Simulation summary

r²SCAN on HSE06 geometries run on monoclinic O2Zr [No. 14], O vacancy complexed with Cl at the O position (V(O)–Cl(O)), charge 0, spin 1/2, on the O site with 3 Zr at a mean 2.09 Å and the O site with 3 Zr at a mean 2.09 Å, about C1 symmetry, nucleus: Zr with 6 O at 2.03 to 2.32 Å, 4.01 Å from the atom with the most spin finished: site spin magnetisation (Voronoi-cell integration) = -0.043 electrons
DD-PBE0 on HSE06 geometries run on 3C-GaP, W at the Ga position (W(Ga)), charge +1, spin 1, about Td symmetry, nucleus: P with 4 Ga at 2.35 to 2.37 Å, 5.94 Å from the atom with the most spin, mean of 12 alike finished: site spin magnetisation (Voronoi-cell integration) = 0.005 electrons
DD-PBE0 on HSE06 geometries run on Si-I, O at an interstitial site complexed with a substitutional Te impurity (O(i)–Te(Si)), charge +1, spin 1/2, about Cs symmetry, nucleus: Si with 3 Si at 2.32 to 2.35 Å and 1 Te at 2.68 Å, with the most spin, mean of 2 alike (remark: probably depends on the cell's size) finished: site spin magnetisation (Voronoi-cell integration) = 0.112 electrons
r²SCAN on HSE06 geometries run on HfZrO4 [Pc], N on O's site next to Sc on Hf's site, polar orthorhombic phase, Hf and Zr in alternate (001) planes, charge +1, spin 1/2, on the O site with 2 Hf and 1 Zr at a mean 2.11 Å, about C1 symmetry, nucleus: Sc with 6 O at 2.00 to 2.27 Å and 1 N at 2.08 Å, part of the defect, 2.08 Å from the atom with the most spin finished: site spin magnetisation (Voronoi-cell integration) = -0.001 electrons
r²SCAN on HSE06 geometries run on 4H-CSi, vanadium at the Si position complexed with As at the Si position, 4H polytype, charge +1, spin 1/2, on the hexagonal site of Si and the quasi-cubic site of Si, about Cs symmetry, nucleus: C with 3 Si at 1.86 to 1.89 Å and 1 V at 1.94 Å, 1.94 Å from the atom with the most spin, mean of 2 alike finished: site spin magnetisation (Voronoi-cell integration) = -0.021 electrons
DD-PBE0 on HSE06 geometries run on zinc-blende AsGa [No. 216], As vacancy complexed with Si at the As position (V(As)–Si(As)), charge -1, spin 1/2, about C1 symmetry, nucleus: Ga with 4 As at 2.44 to 2.46 Å, 4.12 Å from the atom with the most spin (remark: this charge is never the stable one) finished: site spin magnetisation (Voronoi-cell integration) = 0.027 electrons
DD-PBE0 on HSE06 geometries run on orthorhombic N2OSi2 [No. 36], Mn at the Si position (Mn(Si)), charge -1, spin 2, about C1 symmetry, nucleus: Si with 1 O at 1.63 Å and 3 N at 1.68 to 1.73 Å, 2.96 Å from the atom with the most spin finished: site spin magnetisation (Voronoi-cell integration) = 0.009 electrons
PBEsol on HSE06 geometries run on monoclinic HfO2 [No. 14], F at an interstitial site complexed with Ti at the Hf position (F(i)–Ti(Hf)), charge -2, spin 1/2, about C1 symmetry, nucleus: Hf with 7 O at 2.04 to 2.25 Å, 3.47 Å from the atom with the most spin finished: site spin magnetisation (Voronoi-cell integration) = 0.007 electrons
DD-PBE0 on HSE06 geometries run on w-AlN, Al vacancy complexed with Y at the Al position (V(Al)–Y(Al)), charge 0, spin 3/2, about Cs symmetry, nucleus: Al with 4 N at 1.87 to 1.88 Å, 1.88 Å from the atom with the most spin, mean of 2 alike finished: site spin magnetisation (Voronoi-cell integration) = 0.001 electrons
PBEsol on HSE06 geometries run on rutile GeO2 [P42/mnm], Ni on Ge's site, charge -2, spin 1, about D2h symmetry, nucleus: Ni with 6 O at 1.99 to 2.01 Å, part of the defect and with the most spin finished: site spin magnetisation (Voronoi-cell integration) = 1.549 electrons
DD-PBE0 on HSE06 geometries run on alpha-Al2O3, Y at the Al position complexed with C at the O position (Y(Al)–C(O)), charge 0, spin 1, about C1 symmetry, nucleus: Y with 5 O at 2.06 to 2.33 Å and 1 C at 2.35 Å, part of the defect, 2.35 Å from the atom with the most spin finished: site spin magnetisation (Voronoi-cell integration) = 0.070 electrons
DD-PBE0 on HSE06 geometries run on hexagonal La2O3 [No. 164], La vacancy complexed with Hf at the La position (V(La)–Hf(La)), charge -1, spin 1/2, about C1 symmetry, nucleus: La with 7 O at 2.35 to 2.77 Å, 2.5 Å from the atom with the most spin (remark: this charge is never the stable one; not fully relaxed) finished: site spin magnetisation (Voronoi-cell integration) = 0.011 electrons
r²SCAN on HSE06 geometries run on zinc-blende InP [F-43m], N on P's site next to a vacancy of P, charge 0, spin 1/2, about C1 symmetry, nucleus: P with 4 In at 2.54 to 2.64 Å, 2.64 Å from the atom with the most spin, mean of 2 alike (remark: this charge is never the stable one) finished: site spin magnetisation (Voronoi-cell integration) = 0.069 electrons
PBEsol on HSE06 geometries run on cassiterite (O2Sn), N at the O position complexed with N at the O position (N(O)–N(O)), charge -1, spin 1/2, about Cs symmetry, nucleus: Sn with 5 O at 2.04 to 2.09 Å and 1 N at 2.10 Å, 2.1 Å from the atom with the most spin finished: site spin magnetisation (Voronoi-cell integration) = -0.004 electrons
r²SCAN on HSE06 geometries run on cubic diamond (C), substitutional Ga impurity (Ga(C)), charge 0, spin 1/2, about C3v symmetry, nucleus: C with 4 C at 1.52 to 1.55 Å, 5.29 Å from the atom with the most spin, mean of 3 alike finished: site spin magnetisation (Voronoi-cell integration) = 0.008 electrons
r²SCAN on HSE06 geometries run on HfSiO4 [I41/amd], La on Hf's site next to interstitial H, charge -1, spin 1/2, about C1 symmetry, nucleus: La with 8 O at 2.31 to 2.50 Å and 1 H at 2.62 Å, part of the defect, 2.62 Å from the atom with the most spin (remark: this charge is never the stable one) finished: site spin magnetisation (Voronoi-cell integration) = -0.003 electrons
r²SCAN on HSE06 geometries run on beta-N4Si3 [No. 176], Ag at the Si position (Ag(Si)), charge 0, spin 3/2, about Cs symmetry, nucleus: Si with 4 N at 1.71 to 1.74 Å, 4.13 Å from the atom with the most spin, mean of 2 alike finished: site spin magnetisation (Voronoi-cell integration) = 0.006 electrons
PBEsol on HSE06 geometries run on bixbyite In2O3 [Ia-3], Mo on In's site next to a vacancy of In, charge +1, spin 1/2, on the In site with 6 O at a mean 2.18 Å and the In site with 6 O at a mean 2.19 Å, about C1 symmetry, nucleus: In with 6 O at 2.11 to 2.27 Å, 2.22 Å from the atom with the most spin (remark: this charge is never the stable one) finished: site spin magnetisation (Voronoi-cell integration) = -0.006 electrons
DD-PBE0 on HSE06 geometries run on zinc-blende Si0.5Ge0.5, Co at the Si position (Co(Si)), an ordered alloy, charge 0, spin 1/2, about C3v symmetry, nucleus: Si with 4 Ge at 2.39 to 2.40 Å, 7.84 Å from the atom with the most spin, mean of 3 alike (remark: may be spin-contaminated) finished: site spin magnetisation (Voronoi-cell integration) = 0.005 electrons
HSE run on hexagonal GaN, Be at an interstitial site complexed with Mn at the Ga position (Be(i)–Mn(Ga)), charge +2, spin 2, about Cs symmetry, nucleus: Mn with 4 N at 1.93 to 2.21 Å, part of the defect and with the most spin finished: site spin magnetisation (Voronoi-cell integration) = 3.891 electrons, s contribution to the site's PAW-sphere spin magnetisation = 0.031 electrons, PAW-sphere p spin population of the atom = 0.042 electrons, d-projected spin magnetization within the atom's PAW sphere = 3.721 electrons